First-principles data

At the HSE06 (partly with r2SCAN force constants) + T-matrix and Boltzmann transport level, silicon incorporated on the nitrogen sublattice (Si_N) in GaN (charge -1, no free-carrier scattering, 1e20 defects/cm³, averaged over directions) (remark: the same calculation in r2SCAN missed its lab check on dopants that give free carriers; the defect's scattering is probably a little low; the change in the bonds probably reaches beyond the atoms calculated) shows a reduction of the lattice thermal conductivity at 300 K of 46 % and an added thermal resistivity at 300 K of 3.5 m K/kW.
At the RPBE//rev-vdW-DF2 level, the reaction Ru(EtCp)2* → Ru(EtCp)* + (EtCp)* on Ru(0001) precovered with 0.6 (EtCp) per nm² (1.59 nm² cell) (remark: DFT didn't follow the whole path; the reactant is unbound in this method, so this means little) shows an activation barrier from the adsorbed reactant of 1.86 eV.
According to r2SCAN-D4//ωB97X-D3(BJ), gaseous CMe (name: methylcarbon) (remark: this method's mean absolute error is over its lab check's limit) has an adiabatic electron affinity of 0.68 eV.
According to r2SCAN+rVV10, the reaction N-H* + AlMe2(OiPr) → N-AlMe2* + iPrOH (AlMe2(OiPr) = isopropoxodimethylaluminium) on amorphous Si3N4 with 4.3 NH2 and 4.3 NH per nm² (1.16 nm² cell) (remark: one patch of a glass that a learned potential made; the slab has a lower form) has a lower bound on the transition state's imaginary frequency of 987 cm-1 and a zero-point correction to the transition-state energy (relative to the separated reactants) of -0.02 eV.
At the scalar-relativistic r2SCAN level, a neutral Tc atom interacting with a neutral Ta atom in vacuum (lowest electronic state found, positive if the Ta end is positive) shows a dipole moment (0.8 Å apart) of -0.24 D, a dipole moment (0.9 Å apart) of 0.04 D, a dipole moment (1 Å apart) of 0.16 D, a dipole moment (1.1 Å apart) of 0.11 D, a dipole moment (1.2 Å apart) of 0.02 D and a dipole moment (1.3 Å apart) of -0.09 D.
At the DFT (PBEsol) level, Rh self-diffusion along the coincidence interface of Rh(111) with Si-terminated 3C-SiC(111) (matched at 4:3 surface cells, rotated by 30°, SiC strained by 0.7% and 0.7%) (remark: the same calculation in r2SCAN missed its lab check; an idealized interface; may depend on the cell's width) shows an activation energy including any defect formation (along [-101]) of 3.35 eV and an activation energy including any defect formation (along [1-21]) of 3.35 eV.
According to transition-state theory on r2SCAN-D4//PBE0-D3(BJ) with Lindemann falloff, the gas-phase reaction AlH2Br → AlH + HBr (remark: the same calculation in ωB97M-V missed its lab check on main-group rates; the saddle lies below the separated products) has a log10 of the rate constant in s⁻¹ (300 °C, in 100 Pa of N2) of -15.0.
At the r2SCAN meta-GGA level, an O atom (bonded to 2 In and 1 Ga; 3.99 Å from the defect) at an O vacancy holding one H (charge -1; as H on metal; the missing O was bonded to 4 Ga; nearest metals Ga at 1.7 Å, Ga at 2.0 Å, Ga at 2.2 Å, Ga at 2.2 Å and Ga at 3.3 Å) in non-crystalline In-Ga oxide of metal composition In:Ga = 1:2 (remark: such values missed their lab check; a learned potential made the glass; it may ionize in a larger cell; metals trap two of the electrons, and in HSE06 such forms are almost never as stable as charge +1) shows a quadrupole coupling C_Q of ¹⁷O of 6.30 MHz and a field-gradient asymmetry η of 0.12.
According to DFT-LDA, ZrO₂ in the polar orthorhombic Pca2_1 structure doped with Si at 3.12% of cation sites and containing uncompensated O vacancies at 1.56% of O sites (stress-free, one quasi-random Zr31SiO63 cell, uniform polarization reversal with the polar and spacer layers swapping roles) (remark: the same calculation in r2SCAN+rVV10 missed its lab check; real films switch at far lower fields) has an intrinsic coercive field from the path's steepest slope (forward) of 10.3 MV/cm and an intrinsic coercive field from the path's steepest slope (backward) of 6.9 MV/cm.
At the r2SCAN on r2SCAN+rVV10 geometries level, an F atom (bonded to C; F-C 1.31 Å) of intact adsorbed hexafluorobutadiene on monoclinic HfO₂(1̄11) hydroxylated to 2.3 bridged and 2.3 terminal OH groups/nm² (coverage 0.76 per nm²) (remark: a bond of the surface opens) shows a Bader charge of F (ground state) of -0.65 e, a Bader charge of F (with the core hole, counting its charge) of 0.08 e and an adsorbate's gain of Bader electrons with the core hole (which overstates the charge transfer) of 0.15.
At the RPA@PBEsol//r2SCAN+rVV10 level, SiMe3(NMe2) adsorbed on hydroxylated monoclinic ZrO2(-111), with 4.5 bridging OH per nm² (coverage 0.75 per nm², intact) (remark: not checked against measurements; a bond of the surface opens) shows an adsorption energy (negative if bound) of -0.70 eV.
At the r2SCAN meta-GGA level, an O atom (bonded to 1 In, 2 Ga and 1 Zn; 3.04 Å from the defect) at an O vacancy (charge 0; the missing O was bonded to 1 In, 1 Ga and 1 Zn; nearest metals Ga at 1.6 Å, In at 2.4 Å, Zn at 2.5 Å, Zn at 2.8 Å and In at 3.0 Å) in amorphous InGaZnO₄ quenched at 270 K/ps (remark: such values missed their lab check; a learned potential made the glass; it may ionize in a larger cell) shows a quadrupole coupling C_Q of ¹⁷O of -2.21 MHz and a field-gradient asymmetry η of 0.76.
At the HSE06+D3(BJ) level, an O vacancy near the interface of amorphous HfO2 on monolayer MoS2 (3.1 Å into the amorphous HfO2 from interface 1, at a site bonded to 3 Hf) (remark: one site in one model; one charge is only metastable; a lower structure may be missing; this method missed its lab check) shows a vertical level above valence band of monolayer MoS2 (charge +1 to +2) of 1.03 eV, a relaxation energy after the vertical transition (charge +1 to +2) of 1.10 eV and a mass-weighted displacement ΔQ between the charge states (+2/+1) of 5.5 amu^½ Å.
At the RPBE level, Cl in place of Ru at the RuAl(110) / TiN(111) (Ti-terminated) coincidence interface (one solute atom per 1.64 nm², matched at 13:21 surface cells, rotated by 11.3°, TiN strained by 1.7% and -1.2%) (remark: not checked against measurements; an idealized interface, with no sites tried inside the TiN) shows a segregation energy from a substitutional site in bulk RuAl (negative if bound) (most stable site) of -1.31 eV.
According to r2SCAN+rVV10, a single Cu atom adsorbed on a pseudomorphic Mo bilayer on Ta(110) (remark: not checked against measurements; the added element's arrangement is assumed) has a hopping diffusion barrier in the easiest direction of 0.320 eV.
At the transition-state theory on r2SCAN+rVV10 level, the reaction Si-N + H2 → Si-H + H-N of one molecule with one Si-N bond in amorphous Si2N2O (at one 1.88 Å bond picked for a low transition state and for a low product, with the attacked Si bonded to 4 N, and the leaving N to 3 Si at angles of 89° and 156° to the bond) (remark: not checked against measurements; a learned potential made the glass; may be several orders of magnitude too high; no tunnelling or back reaction) shows a log10 of the rate constant in s⁻¹ (once the molecule is beside the bond, 25 °C) of 3.5 and a log10 of the rate per bond in s⁻¹ (in equilibrium with the gas at 1 bar, 25 °C) of -13.5.
According to r2SCAN meta-GGA, the BaF₂(2 1 1) surface (space group Fm3̄m, No. 225) (fluorite-type structure, 16.4 Å slab, relaxed in the 1×1 cell, cut between atomic planes 1.26 Å apart, with Ba and F outermost on both sides, for the Ba atom 2.31 Å below the outermost atom) has an outward displacement from the bulk site of -0.03 Å, a lateral displacement from the bulk site of 0.05 Å, a Bader charge of 1.72 e and a shortest Ba-F distance of 2.603 Å.
At the CCSD(T)//ωB97X-D3(BJ) level, the gas-phase dissociative ionization e⁻ + LuCl2 → LuCl⁺ + Cl + 2 e⁻ (remark: not checked against measurements) shows a thermochemical threshold energy at 0 K of 11.46 eV.
At the r2SCAN meta-GGA level, O_i at the NiAl(110)/Ru(0001) CSL interface (one solute atom per 0.93 nm², matched at 8:15 surface cells, rotated by 30°, Ru strained by -0.2% and -2.2%) (remark: this method missed its lab check; an idealized interface, with no sites tried inside the Ru; the conductor would break within itself first) shows a Rice-Wang change in the work of separation per solute atom (negative if embrittling) (solute on the NiAl fracture surface) of -1.93 eV and a change in the work of separation per area (solute on the NiAl fracture surface) of -0.33 J/m².
According to LC-ωPBE-D3(BJ)/SMD//B3LYP-D4, the aqueous-phase reaction with reactants H₃PO₄ + Si(OH)₃(OGe(OH)₃) and products P(O)(OH)₂(OGe(OH)₃) + Si(OH)₄ (undissociated molecules at 1 mol/L in pure water, no explicit solvent) (remark: checked against only a few measurements) has a Gibbs energy of reaction at 25 °C of 1.9 kJ/mol.
According to ωB97M-V//ωB97X-D3(BJ), the gas-phase dissociation MoF5(SH)⁺ (rearranged) → MoF5⁺ + SH (remark: not checked against measurements) has a dissociation energy at 0 K of 1.55 eV.
According to HSE06 ΔSCF on HSE06+D3(BJ) geometries, the mean line of the regular O atoms inside the amorphous HfO2 in a stack of a-HfO₂ on monolayer WS₂ (remark: one small model of the interface) has a core-level O 1s binding energy (from the valence band maximum of monolayer WS2, calibrated to one measured line) of 528.76 eV.
At the HISS level, V_O with added S near the a-SiO₂/a-InGaZnO₄ interface (model 2) (5.7 Å into the amorphous SiO2 from interface 1) (remark: one site in one model; the same calculation in HSE06 missed its lab check) shows a transition level above valence band of amorphous InGaZnO4 (+1/0) of 1.11 eV.
According to ωB97M(2)//PBE0-D3(BJ), the gas-phase reaction SiMe2Cl2 + H2O → SiMeCl2(OH) + CH4 (remark: not checked against measurements; the barrier from the reactants' complex may be much higher) has an activation enthalpy at 298 K (one step, from separated reactants) of 193.7 kJ/mol.
According to PBEsol on HSE06 geometries, a Si vacancy (charge -3; spin moment 1 μB; 3.9 Å into the 4H-SiC from the interface at the C face (000-1) of 4H-SiC; nearest its centre are C at 2.0 Å, C at 2.1 Å and C at 2.1 Å) in a stack of model 4 of the polar SiO₂/4H-SiC interfaces (remark: atoms' shifts narrowly missed their lab check; one small model of the interface) has an initial-state C 1s binding-energy shift caused by the defect (one atom 2.0 Å from the defect's centre) of -2.37 eV, an initial-state C 1s binding-energy shift caused by the defect (one atom 2.1 Å from the defect's centre, the 3rd highest in value of 3 sorts there) of -2.56 eV, an initial-state C 1s binding-energy shift caused by the defect (one atom 2.1 Å from the defect's centre, the 2nd highest in value of 3 sorts there) of -2.50 eV, an initial-state C 1s binding-energy shift caused by the defect (one atom 2.1 Å from the defect's centre, the highest in value of 3 sorts there) of -1.42 eV, an initial-state Si 2p binding-energy shift caused by the defect (mean over 5 atoms 3.0 Å from the defect's centre, the lower in value of 2 sorts there) of -1.46 eV and an initial-state Si 2p binding-energy shift caused by the defect (one atom 3.0 Å from the defect's centre, the higher in value of 2 sorts there) of -1.41 eV.
At the DFT-LDA level, Gd-doped wurtzite AlN with Gd on 33.3% of cation sites ((0001) film at +3% biaxial strain, one quasi-random Al32Gd16N48 cell) (remark: the same calculation in r2SCAN+rVV10 missed its lab check) shows an optical permittivity perpendicular to c of 5.92 and an optical permittivity along c of 6.00.
At the rev-vdW-DF2//r2SCAN+rVV10 level, the reaction O-H* + Hf(MeCp)2Me2 → O-Hf(MeCp)2Me* + CH4 (Hf(MeCp)2Me2 = dimethylbis(methylcyclopentadienyl)hafnium) on amorphous Al2O3 with 7.2 OH per nm² (2.22 nm² cell) (remark: r2SCAN+rVV10 missed its lab check on barriers; one patch of a glass that a learned potential made; the slab has a lower form) shows a transition-state energy (relative to the separated reactants) of -0.63 eV.
At the PBE0-D3(BJ)//ωB97X-D3(BJ) level, the gas-phase dissociative ionization e⁻ + C2H5Br → CH2Br⁺ + CH3 + 2 e⁻ (parent molecule: bromoethane) shows a thermochemical threshold energy at 0 K of 12.44 eV.
According to ωB97M(2)//PBE0-D3(BJ), the gas-phase reaction HCHO → CO + H2 (remark: the same calculation in ωB97M-V missed its lab check on main-group barriers) has an activation enthalpy at 298 K (one step) of 351.2 kJ/mol.
According to PBE0-D3(BJ)//ωB97X-D3(BJ), the fragmentation of gaseous CrO₂(OH) into CrO₂ and OH⁻ upon electron capture (remark: not checked against measurements; the double hybrid and the other functionals disagree) has a thermochemical threshold energy at 0 K of 2.25 eV.
According to r2SCAN+rVV10, one H2O molecule in Si₄₄O₆₆ model of amorphous SiOₓ with x = 1.5 (at one cell's bottleneck, in a ring of 7 Si and 5 O atoms, centred 2.29 Å from the nearest atom of the undisturbed glass, closest contact H to O 1.67 Å) (remark: the glass is a bond-switching model) has a length of the hop over the barrier of 2.9 Å, a largest net move of an atom of the glass in the hop over the barrier of 0.3 Å, a barrier of that single hop from its shallower side (at coarser settings) of 0.05 eV and a barrier of that single hop from its deeper side (at coarser settings) of 0.72 eV.
According to PBE0-D3(BJ), the gas-phase reaction Zr(NCO)(OMe)3 → Zr(OMe)3 + NCO has a Zr-N distance to the leaving ligand in the reactant of 2.078 Å, a total Wiberg-Mayer bond order to the leaving ligand of 0.72, a relaxed force constant of the bond that breaks of 259 N/m, a Bader charge on the leaving ligand in the reactant of -0.73 e and an electronic dissociation energy to unrelaxed fragments of 535 kJ/mol.